According to DFT (r2SCAN), the (110) surface of Sr2AgO3 in Immm has an ionization energy of 4.0 eV.